At the CCSD(T)//ωB97X-D3(BJ) level, the homogeneous gas-phase protolytic reaction between Si(CH$_{3}$)$_{2}$(OCH$_{3}$)$_{2}$ and CH$_{3}$OH producing Si(CH$_{3}$)(OCH$_{3}$)$_{3}$ and CH$_{4}$ shows an enthalpy of reaction at 298 K of -118.1 kJ mol⁻¹.
At the ωB97M-V//ωB97X-D3(BJ) level, the gas-phase protolysis Ti(NH2)3Cl + NH3 → Ti(NH2)4 + HCl (remark: this method missed its lab check on transition metals' reaction enthalpies) shows an enthalpy of reaction at 298 K of 98.9 kJ mol⁻¹, a reaction free energy ΔG at 100 °C and 1 bar of 97.5 kJ mol⁻¹, a reaction free energy ΔG at 200 °C and 1 bar of 96.8 kJ mol⁻¹, a reaction free energy ΔG at 300 °C and 1 bar of 95.8 kJ mol⁻¹ and a reaction free energy ΔG at 400 °C and 1 bar of 94.6 kJ mol⁻¹.
At the ωB97M-V//ωB97X-D3(BJ) level, the gas-phase reaction between Al(CH$_{3}$)$_{3}$ and atomic Br yielding Al(CH$_{2}$)(CH$_{3}$)$_{2}$ and HBr by abstraction shows an enthalpy of reaction at 298 K of 52.4 kJ mol⁻¹, a reaction free energy ΔG at 100 °C and 1 bar of 40.1 kJ mol⁻¹, a reaction free energy ΔG at 200 °C and 1 bar of 36.2 kJ mol⁻¹, a reaction free energy ΔG at 300 °C and 1 bar of 32.1 kJ mol⁻¹ and a reaction free energy ΔG at 400 °C and 1 bar of 28.0 kJ mol⁻¹.
At the ωB97M-V//ωB97X-D3(BJ) level, the gas-phase addition RuOF4 + SiH4 → RuH(SiH3O)F4 (remark: not checked against measurements; spin-contaminated; a species has a lower, rearranged form) shows an enthalpy of reaction at 298 K of 18.1 kJ mol⁻¹, a reaction free energy ΔG at 100 °C and 1 bar of 52.3 kJ mol⁻¹, a reaction free energy ΔG at 200 °C and 1 bar of 61.9 kJ mol⁻¹, a reaction free energy ΔG at 300 °C and 1 bar of 71.3 kJ mol⁻¹ and a reaction free energy ΔG at 400 °C and 1 bar of 80.5 kJ mol⁻¹.
According to ωB97M-V//ωB97X-D3(BJ), the gas-phase ligand exchange Ni(acac)2 + SiH(CH3)3 → NiH(acac) + Si(CH3)3(OC(CH3)(CHC(CH3)(O))) (acac: acetylacetonate) (remark: not checked against measurements; a ground state's spin is unsure) has an enthalpy of reaction at 298 K of 114.5 kJ mol⁻¹, a reaction free energy ΔG at 100 °C and 1 bar of 103.6 kJ mol⁻¹, a reaction free energy ΔG at 200 °C and 1 bar of 100.7 kJ mol⁻¹, a reaction free energy ΔG at 300 °C and 1 bar of 97.7 kJ mol⁻¹ and a reaction free energy ΔG at 400 °C and 1 bar of 94.6 kJ mol⁻¹.
At the PBE0-D3(BJ)//ωB97X-D3(BJ) (ωB97X-V for some structures) level, the gas-phase abstraction Ni(dmap)2 + OH → Ni(CH3N(CH2)CH2CH(CH3)O)(dmap) + H2O (dmap: 1-dimethylamino-2-propoxide) (remark: the same calculation in ωB97M-V missed its lab check on transition metals' reaction enthalpies; spin-contaminated) shows an enthalpy of reaction at 298 K of -130.6 kJ mol⁻¹.
According to PW6B95-D3(BJ)//ωB97X-D3(BJ), the homogeneous gas reaction in which Al(CH$_{3}$)$_{2}$Cl and SiH(CH$_{3}$)$_{3}$ swap ligands to yield AlH(CH$_{3}$)$_{2}$ and SiCl(CH$_{3}$)$_{3}$ (remark: not checked against measurements) has an enthalpy of reaction at 298 K of 58.9 kJ mol⁻¹.
According to r2SCAN-D4//ωB97X-D3(BJ), ligand exchange between MoI$_{4}$ and SiH$_{3}$N(CH$_{3}$)$_{2}$ to give Mo(N(CH$_{3}$)$_{2}$)I3 and SiH$_{3}$I in the gas phase (remark: not checked against measurements) has an enthalpy of reaction at 298 K of -9.0 kJ mol⁻¹.
According to CCSD(T)//ωB97X-D3(BJ), the gas-phase oxidative addition PtCl2(CO) + PH3 → PtH(PH2)Cl2(CO) (remark: the same calculation in ωB97M-V missed its lab check on transition metals' reaction enthalpies; a species has a lower, rearranged form; the bond is only partly broken in the product) has an enthalpy of reaction at 298 K of -91.0 kJ mol⁻¹.
At the CCSD(T)//ωB97X-D3(BJ) level, the homogeneous gas-phase protolytic reaction between MoBr$_{4}$ and HCl producing MoBr$_{3}$Cl and HBr (remark: the same calculation in ωB97M-V missed its lab check on transition metals' reaction enthalpies) shows an enthalpy of reaction at 298 K of 10.7 kJ mol⁻¹.